Computed values

bare (111) face of copper, reaction [C4H4N]* + Hf(NMe2)4 → NMe2* + [C4H4N]Hf(NMe2)3* (Hf(NMe2)4 = tetrakis(dimethylamido)hafnium) at a full inhibitor layer of pyrrole (bound by pyrrole → C4H4N* + ½ H2; 4.0 per nm²), less one molecule per cell,, supercell area of 1.48 nm²
functional: r2SCAN+rVV10
shorter reacting Hf-N distance at the transition state: 2.42 angstrom
longer reacting Hf-N distance at the transition state: 3.66 angstrom
r‡(N–Cu) for the reacting atoms: 1.93 angstrom

transition state of the gas-phase protolysis Co(acac)2 + HCOOH → Co(HCOO)(acac) + Hacac, quartet path; Hacac: acetylacetone (enol), acac: acetylacetonate
functional: ωB97X-D3(BJ)
incipient H–O bond distance: 1.00 angstrom
Mayer bond order between the bond-forming H and O atoms: 0.86

amorphous SiO₂ surface with an OH density of 4.1 nm⁻², reaction O-H* + HfCp(NMe2)3 → O-Hf(C5H5)(NMe2)2* + HNMe2 (HfCp(NMe2)3 = (cyclopentadienyl)tris(dimethylamido)hafnium) at a full inhibitor layer of methanesulfonic acid (bound by MeSO3H + OH* → CH3SO3* + H2O; 3.4 per nm²), less one molecule per cell,, supercell area of 1.45 nm²
functional: r2SCAN+rVV10
remark: not checked against measurements; a spectator ligand has slipped on or left its metal; one patch of a glass that a learned potential made; the slab has a lower form
reaction energy from the separated reactants to the adsorbed products: -0.43 eV

gaseous In(hfac)⁻, doublet, anion of: (hexafluoroacetylacetonato)indium
functional: ωB97X-D3(BJ)
E_ZPE: 1.738 eV

gas-phase ion-pair formation e⁻ + GeCl4(PMe3) → GeCl3(PMe3)⁺ + Cl⁻ + e⁻
functional: ωB97M-V//ωB97X-D3(BJ)
remark: not checked against measurements
0 K thermochemical threshold energy: 5.38 eV

the reaction Mo((CH3)3CN)2(N(CH3)2)2* → Mo((CH3)3CN)(N(CH3)2)2* + (CH3)3CN* on Mo(110) precovered with 1.1 (CH3)3CN per nm², 1.75 nm² cell
functional: rev-vdW-DF2
remark: this method missed its lab check on clean surfaces' barriers; an adsorbed state may be short-lived; only an estimate, as no saddle converged
activation energy from the adsorbed reactant: 0.60 eV

monoclinic hafnia (P2₁/c, no. 14), point defect As_O, at the 4e position, surrounded by 3 hafnium and 1 oxygen atoms averaging 2.19 Å away
functional: HSE06 hybrid DFT
remark: a charge may not be stable; the host's gap may be too narrow; not checked against measurements
(3+/2+) defect level above the top of the valence band: 2.66 eV
(3+/2+) defect level below the bottom of the conduction band: 3.02 eV
(2+/+) defect level above the top of the valence band: 2.70 eV
(2+/+) defect level below the bottom of the conduction band: 2.99 eV

HfZrO4 (Pc), Ge on Hf's site, polar orthorhombic phase, Hf and Zr in alternate (001) planes, charge +1, spin 1/2, about C1 symmetry, nucleus: Zr with 7 O at 2.01 to 2.39 Å, 2.39 Å from the atom with the most spin
functional: HSE06 hybrid DFT
remark: the isotropic part is numerically unsure by about 3 MHz; the isotropic part lacks core polarization
A(⁹¹Zr) principal value (smallest in magnitude): 3.11 MHz
intermediate-magnitude principal value of the ⁹¹Zr hyperfine tensor: 4.24 MHz
A(⁹¹Zr) principal value (largest in magnitude): 4.48 MHz

diamond cubic Si (Fd-3m), interstitial Ta, charge 0, spin 1/2, about C3v symmetry, nucleus: Si with 4 Si at 2.36 Å, 5.93 Å from the atom with the most spin, mean of 3 alike
functional: DD-PBE0 on HSE06 geometries
remark: sensitive to the k-mesh
Voronoi spin population of the atom: 0.006 electrons

InGaZnO₄ (amorphous, bare surface), O atom (bonded to C, and to Zn of the surface) of intact adsorbed acetic acid, adsorbate coverage of 0.86 per nm²
functional: HSE06 ΔSCF on r2SCAN+rVV10 geometries
remark: not checked against measurements; one small patch, and a learned potential made the glass; at best metastable, as a reacted form is lower
O 1s XPS chemical shift referenced to the O atom bonded to C in the free AcOH molecule: -0.18 eV

zinc blende GaN with Zn on 18.8% of the cation sites and compensating vacancies on 6.25% of the N sites, stress-free, one quasi-random Ga39Zn9N45 cell
functional: GGA-PBEsol
remark: not checked against measurements
cell length a: 4.541 angstrom

β-silicon nitride, point defect Siᵢ, charge -1, spin 1/2, about Cs symmetry, nucleus: N with 3 Si at 1.73 to 1.75 Å, 2.96 Å from the atom with the most spin, mean of 2 alike
functional: HSE06 hybrid DFT
smallest-magnitude principal value of the ¹⁴N hyperfine tensor: 2.00 MHz
principal component of A(¹⁴N) with the second-largest magnitude: 2.04 MHz
largest-magnitude principal component of the nitrogen-14 hyperfine interaction: 5.43 MHz
core contribution to A_iso(¹⁴N): -0.97 MHz

4H-SiC (P63mc), Mg on C's site, 4H polytype, quasi-cubic (k) C site, neutral, Mg relaxed off the site, like an interstitial beside a vacancy
functional: GGA-PBEsol
remark: from a small supercell, whose images affect the defect strongly
distance r(Mg–Si) to the 3rd nearest of the Si atoms adjacent to Mg or to its site before relaxation: 2.28 angstrom
k_stretch(Mg–Si) for the 3rd closest Si to Mg among those adjacent to it or to its initial site: 11.1 eV/Å²
Mg–Si distance (4th nearest Si among the neighbors of Mg and of its original site): 2.77 angstrom
k_stretch(Mg–Si) for the 4th closest Si to Mg among those adjacent to it or to its initial site: 2.2 eV/Å²

Si replacing Ni at the coincidence heterointerface of NiAl(110) and the Ta-terminated (0001) face of WC-prototype TaN, solute at the most open of the Ni sites, 1.51 nm² of interface per solute, matching 13:20 surface unit cells, rotated 16.1°, TaN at 1.5% and -0.6% strain
functional: r2SCAN meta-GGA
remark: not checked against measurements; an idealized interface, with no sites tried inside the TaN
E_seg relative to a substitutional site in bulk NiAl (negative if bound): -1.07 eV

reaction Ta((CH3)3CN)(N(CH3)2)3* → Ta((CH3)3CN)(CH3NCH2)(N(CH3)2)2* + H* on Al-terminated Al3Ta(110) precovered with 15.1 H per nm², A = 1.86 nm²
functional: RPBE//rev-vdW-DF2
remark: it binds differently on the clean surface
ΔΔE_TS (covered − clean, each vs. gas phase): 1.12 eV

gaseous OsBr3, name: osmium tribromide
functional: ωB97X-D3(BJ)
Os partial atomic charge (Hirshfeld): 0.23 e
Hirshfeld q_min(Br): -0.10 e
max. Hirshfeld charge on one Br atom: -0.02 e
Os Hirshfeld spin population: 2.28
min. Hirshfeld spin on one Br atom: 0.24
most positive spin population of an individual bromine atom from Hirshfeld analysis: 0.25

non-crystalline In–Ga–Zn oxide with [In]:[Ga]:[Zn] = 2:3:1, O atom (neighbours Ga at 1.90 Å (which has 5 O), Ga at 1.99 Å (5 O), In at 2.22 Å (6 O), In at 2.37 Å (6 O)), pristine, quenched model 2
functional: r2SCAN meta-GGA
remark: not checked against measurements; a learned potential made the glass
initial-state contribution to the O 1s binding energy shift from the average over O atoms in the defect-free film: 0.64 eV

wz-CoO(0001) with 5.7 bridging OH nm⁻², as a model of the native oxide on cobalt, reaction Hacac → acac* + H* (by O-H scission; Hacac = acetylacetone (enol)), supercell area of 1.40 nm²
functional: r2SCAN+rVV10
remark: the saddle may be that of another motion
Bader partial charge on the reacting Co atom in the transition-state structure: 1.32 e
Bader partial charge on the reacting H atom in the transition-state structure: 0.60 e

Ga_i in amorphous SiO₂, charge: +1, configurational average over supercells
functional: r2SCAN meta-GGA
remark: this method missed its lab check; a learned potential made the glass
migration barrier over 10 Å from the lowest-energy site: 0.59 eV

sinoite (disilicon dinitride oxide), point defect Cu_Si, spin-2 center in the +1 charge state, symmetry close to C1
functional: HSE06 hybrid DFT
total net spin on copper atoms: 0.88 electrons
total net spin on nitrogen atoms: 2.73 electrons
total net spin on oxygen atoms: 0.36 electrons
total net spin on silicon atoms: 0.03 electrons

interstitial K impurity in carbon-doped silicon oxide (SiCOH) with 2 CH3 per 3 Si, q = +1, EF = Eg/2 above the VBM, average of the lowest-energy sites of all cells
functional: r2SCAN meta-GGA
remark: not checked against measurements; the glass is a bond-switching model
E_sol vs. bulk K: -1.98 eV
incorporation energy relative to an isolated K atom: -2.83 eV

splitting of the Si–Si linkage in SiH(SiH₃)₂-SiH₃ (a molecular model of silicon) by the combined action of HF and ethanoic acid in water, 3 extra explicit H2O, [preassociated etchant] = 1 M, associative mechanism
functional: PBE0-D3(BJ)/SMD//B3LYP-D4
remark: this method missed its lab check
free energy of the pre-reaction complex with respect to the isolated reactants at 25 °C: 31.2 kJ mol⁻¹
free energy of activation from the separated reactants to the first transition state at 25 °C (Si–F bond formation with 3 hydrogen transfers): 101.5 kJ mol⁻¹
ΔG(INT) vs. separated reactants (adduct, 25 °C): 87.1 kJ mol⁻¹
free-energy change at 25 °C on going from the separated reactants to the second transition state (in which Si–Si breaks and H is transferred): 130.4 kJ mol⁻¹
relative Gibbs energy of the post-reaction complex (25 °C, separated reactants as zero): -11.6 kJ mol⁻¹

gas-phase dissociation WCpH → WCp + H
functional: PBE0-D3(BJ)//ωB97X-D3(BJ)
remark: not checked against measurements; a ground state's spin is unsure; a structure keeps a stray imaginary mode
0 K bond dissociation energy: 3.43 eV

bare Ru(0001) versus amorphous SiO2 with 4.1 OH per nm², initial uptake of RuO4 after the inhibitor acetic acid (100 Pa; a full layer wherever it stays), precursor at 10 Pa
functional: transition-state theory on optB88-vdW//r2SCAN+rVV10 (no better than guessing on published processes)
remark: r2SCAN+rVV10 missed its lab check on sticking probabilities; first steps on ideal surfaces, not a film's selectivity; one patch of a glass that a learned potential made; the limits are for a further step that takes 1 s or no time; the slab has a lower form; this approach missed its lab check on selectivity; uptake on Ru(0001) is rough
lower estimate of log10 of the relative uptake rate, Ru(0001) vs. SiO₂, at T = 150 °C: 6.2
log10(uptake rate on Ru(0001) / uptake rate on SiO₂) at 150 °C, upper limit: 13.7

SiH₂(OH)–SiH₂SiH₃ molecule in water, reactant, before attack at the bond written as a dash
functional: ωB97M-V/SMD//B3LYP-D4
Wiberg bond index of the Si–Si bond to the leaving group: 0.96
IAO-derived charge of the silicon center: 0.89 e
intrinsic atomic orbital (IAO) charge of the departing silicon: 0.15 e
orbital energy of the HOMO: -9.560 eV
E_LUMO (possibly a diffuse state): 0.748 eV

non-crystalline In–Ga–Zn oxide with [In]:[Ga]:[Zn] = 1:1:2, Zn atom (bonded to 4 O; 3.94 Å from the defect) at interstitial H (charge -1; as H on metal; nearest metals In at 1.8 Å, In at 1.9 Å, Zn at 2.2 Å, Zn at 2.9 Å and Zn at 3.2 Å)
functional: r2SCAN meta-GGA
remark: not checked against measurements; a learned potential made the glass; usually not the lowest form at this charge; includes a lasting rearrangement of the glass; without the cell's charged background, about 0.2 eV higher per unit of positive charge; with the core hole its sign may differ
initial-state contribution to the Zn 1s binding energy shift from the average over Zn atoms in the defect-free film: -0.20 eV
initial-state chemical shift of the Zn 1s XPS binding energy from the same atom's defect-free value: -0.15 eV

Sr-Hf co-doped wurtzite AlN with 4.17% Sr and 4.17% Hf on the cation sites, σ = 0, single SQS configuration, Al₄₄Sr₂Hf₂N₄₈
functional: DFT-LDA
ε⊥(0) relative to c at fixed strain: 8.74
low-frequency dielectric constant for E ∥ c, clamped cell: 11.24

ZrO2 (P42/nmc), Si on Zr's site
functional: DD-RSH-CAM
remark: this charge state isn't settled
closest silicon–oxygen distance, charge state -2: 1.72 angstrom
off-center displacement of Si (charge state -2): 0.65 angstrom

Te-doped 4H-SiC (P6₃mc, 1.3×10²¹ cm⁻³, 2.78% of C sites substituted), periodic array of neutral dopants, site beside 4 Si (hexagonal), at the undoped r2SCAN lattice, site symmetry m, no spin-orbit coupling
functional: r2SCAN meta-GGA
remark: not checked against measurements; another form is close in energy, and other methods may prefer it; the valence band edge is ill-defined
shift of the lowest VBM sublevel (doped − undoped): -0.388 eV
Bloch spectral weight of the lowest level of the split VBM: 14 %
doping-induced shift of the second-lowest sublevel of the split valence band edge: -0.305 eV
spectral weight of the second-lowest VBM-derived level: 26 %
shift on doping of the third-lowest level into which the valence band edge splits: 0.196 eV
spectral weight of the third-lowest level into which the valence band edge splits: 34 %

clean RuAl(110) slab, C atom (bonded to O and 2 C, and to Ru of the surface; one of 2 alike) of intact adsorbed hexafluoroacetylacetone (enol), adsorbate coverage of 1.00 per nm²
functional: r2SCAN+rVV10
d(C–O): 1.42 angstrom
shortest C–C bond: 1.44 angstrom
upper end of the C–C bond-length range: 1.51 angstrom
C–Ru bond length to the surface: 2.13 angstrom
vertical distance above the highest heavy atom of the adsorbate-free surface: 2.2 angstrom

yttrium aluminum garnet (Y₃Al₅O₁₂), point defect Ru_Y
functional: HSE06 hybrid DFT
remark: less sure for a partly filled d or f shell; the host's gap may be too narrow
(-/2-) defect level above the top of the valence band: 5.39 eV
(-/2-) defect level below the bottom of the conduction band: 0.91 eV

single Pt adatom on suspended graphene with one C vacancy, biaxially stretched by 6%, in its adsorbed configuration
functional: r2SCAN+rVV10
Bader charge of Pt: 0.38 e
m_Hirshfeld(Pt): 0.00 μ_B
total spin moment of the cell: 0 μ_B
nearest-neighbour Pt–C distance: 1.92 angstrom